vdW-DF-cx gives Zn substituting for Mg (4-fold site) in Mg2ScCu in P4mm (5% Zn) a density of states within about 0.4 eV of the Fermi energy of 0.641 states/eV per atom. r2SCAN gives a neutral vacancy on the Ga sublattice (next to 3 N) in trigonal Ga3N2P in No. 156 (24-atom supercell) a density of states within about 0.4 eV of the Fermi energy of 0.291 states/eV per atom. LDA gives rhombohedral Ca2IrRh3 in No. 166 a density of states within about 0.4 eV of the Fermi energy of 1.115 states/eV per atom. r2SCAN+SOC gives a Cd atom occupying a Zn lattice site in tetragonal AgZnGa in No. 107 (substituted fraction x = 1/9) a density of states within about 0.4 eV of the Fermi energy of 0.235 states/eV per atom. PBEsol predicts that the neutral H interstitial in trigonal NiRhF6 in No. 149 (24-atom supercell) (remark: doubtful: the moment doesn't fit the electron count, so bands are partly filled on this k-mesh) has a density of states within about 0.4 eV of the Fermi energy of 0.671 states/eV per atom, a near-EF spin polarization of -28.64 %, a net spin magnetisation per cell of 7.441 μ_B and a maximum site-projected spin moment of 1.688 μ_B. PBEsol gives a Zr atom occupying a Ti lattice site in orthorhombic Ti2W5 in No. 69 (25% Zr-doped) a density of states within about 0.4 eV of the Fermi energy of 0.798 states/eV per atom. HSE06 gives triclinic La3Y3PSb5 in No. 1 a density of states within about 0.4 eV of the Fermi energy of 0.102 states/eV per atom. BLYP gives neutral Cr on the Sn site in tetragonal CrPd6Sn in No. 123 (32-atom supercell) a density of states within about 0.4 eV of the Fermi energy of 1.041 states/eV per atom, a near-EF spin polarization of 45.14 %, a net spin magnetisation per cell of 15.07 μ_B and a maximum site-projected spin moment of 3.198 μ_B. r2SCAN predicts that tetragonal ZrV4IrGa2 in No. 139 has a density of states within about 0.4 eV of the Fermi energy of 0.995 states/eV per atom and an alloy formation enthalpy from the I4/mmm parent compounds Zr5IrGa2 and V5IrGa2 of 106.6 meV atom⁻¹. LAK gives cubic Ti3ZrO in No. 221 a density of states within about 0.4 eV of the Fermi energy of 0.747 states/eV per atom. PBEsol gives hexagonal La2RuIr3 in No. 194 a density of states within about 0.4 eV of the Fermi energy of 0.790 states/eV per atom, a G_VRH of 63.49 GPa, an isotropic Young's modulus in the Voigt–Reuss–Hill (VRH) scheme of 171.0 GPa, a single-crystal elastic constant C11 of 298.5 GPa, a single-crystal elastic constant C12 of 137.1 GPa and a single-crystal elastic constant C13 of 130.7 GPa. r2SCAN gives Fe8Co6MnNi in Fmmm a density of states within about 0.4 eV of the Fermi energy of 0.530 states/eV per atom, a near-EF spin polarization of -45.63 %, a maximum site-projected spin moment of 3.034 μ_B and an alloy formation enthalpy from the Pmmm parent compounds Fe4Co3Ni and Fe4Co3Mn of -12.84 meV atom⁻¹. SG4 predicts that an I atom occupying a Te lattice site in orthorhombic AuSbTe2 in No. 65 (substituted fraction x = 1/16) has a density of states within about 0.4 eV of the Fermi energy of 0.475 states/eV per atom. HSE06 gives a neutral Au vacancy (9-fold site) in Ca3Au4Ge2 in C2/m (36-atom cell) a density of states within about 0.4 eV of the Fermi energy of 0.364 states/eV per atom. BEEF-vdW predicts that an In atom occupying an Al lattice site in rhombohedral Ca2PdAl3 in No. 166 (substituted fraction x = 1/12) has a density of states within about 0.4 eV of the Fermi energy of 0.487 states/eV per atom. r2SCAN gives Si substituting for As in Pa3As4 in I-43d (1 in 16) a density of states within about 0.4 eV of the Fermi energy of 1.625 states/eV per atom. LDA predicts that a neutral vacancy on the Mo sublattice in tetragonal VMo2 in No. 139 (27-atom supercell) has a density of states within about 0.4 eV of the Fermi energy of 0.771 states/eV per atom. PBEsol predicts that a neutral vacancy on the Ni sublattice (site 4 of 4) in monoclinic Co3Ni7 in No. 12 (30-atom supercell) has a density of states within about 0.4 eV of the Fermi energy of 1.258 states/eV per atom, a near-EF spin polarization of -69.66 %, a net spin magnetisation per cell of 28.44 μ_B and a maximum site-projected spin moment of 1.823 μ_B. r2SCAN+rVV10 predicts that trigonal ordered Hf0.5Zr0.5TaTe4 in No. 164 has a density of states within about 0.4 eV of the Fermi energy of 0.434 states/eV per atom. HSE12 predicts that monoclinic Y7LuAsP3Te4 in No. 12 (long dopant–dopant distance) has a density of states within about 0.4 eV of the Fermi energy of 0.287 states/eV per atom. HSE06 gives a Mg atom occupying a Zr lattice site in CdI2-type zirconium ditelluride (substituted fraction x = 1/9) (remark: doubtful) a density of states within about 0.4 eV of the Fermi energy of 0.216 states/eV per atom. r2SCAN gives a neutral Sn-on-Ni antisite (next to 10 Ni and 2 Sn) in Ni5Sn in R32 (24-atom cell) a density of states within about 0.4 eV of the Fermi energy of 1.045 states/eV per atom, a near-EF spin polarization of -29.85 % and a maximum site-projected spin moment of 0.436 μ_B. HSE06 gives a neutral vacancy on the Se sublattice (site 3 of 4) in a sheet of Ta3WSe8 (36-atom supercell) a density of states within about 0.4 eV of the Fermi energy of 0.257 states/eV per atom. r2SCAN gives a Mg atom occupying a Zr lattice site in tetragonal dizirconium silicide in No. 140 (substituted fraction x = 1/16) a density of states within about 0.4 eV of the Fermi energy of 0.608 states/eV per atom. r2SCAN predicts that Sn substituting for Ge in Sr2Cu3Ga4Ge in P-4m2 (1 in 4) has a density of states within about 0.4 eV of the Fermi energy of 0.370 states/eV per atom. BEEF-vdW predicts that a neutral O interstitial in Hf5S2Se6Te2 in P3m1 (45-atom cell) has a density of states within about 0.4 eV of the Fermi energy of 0.204 states/eV per atom. r2SCAN predicts that In substituting for Sn in Ti3Sn in Pm-3m (1 in 8) has a density of states within about 0.4 eV of the Fermi energy of 1.344 states/eV per atom. vdW-DF-cx gives a Pb atom occupying a Ga lattice site (site 2 of 2) in tetragonal CrRh4CuGa2 in No. 123 (substituted fraction x = 1/8) a density of states within about 0.4 eV of the Fermi energy of 0.642 states/eV per atom, a near-EF spin polarization of -2.30 %, a net spin magnetisation per cell of 0.490 μ_B and a maximum site-projected spin moment of 2.549 μ_B. r2SCAN gives neutral S on the Sn site (site 2 of 2) in trigonal ordered NbSnS3.5Se0.5 in No. 156 (36-atom supercell) a density of states within about 0.4 eV of the Fermi energy of 0.329 states/eV per atom. HSE06 predicts that orthorhombic CaRhZn in No. 62 has a density of states within about 0.4 eV of the Fermi energy of 0.329 states/eV per atom. r2SCAN gives a Si atom occupying a C lattice site (next to 6 Nb) in trigonal Nb3WAl2C2 in No. 156 (substituted fraction x = 1/8) a density of states within about 0.4 eV of the Fermi energy of 0.374 states/eV per atom. BEEF-vdW gives a Si atom occupying a Ge lattice site in trigonal Zr3RuAl3Ge2 in No. 157 (substituted fraction x = 1/6) a density of states within about 0.4 eV of the Fermi energy of 0.551 states/eV per atom.